DFT results

Calculations on Au1 K1 O2 Rb4 Te1 (space group P4/mmm, no. 123) with OFR2 yield a ΔH_mix relative to K5AuO2Te (P4/mmm) and Rb5AuO2Te (P4/mmm) of 6.335 meV/atom.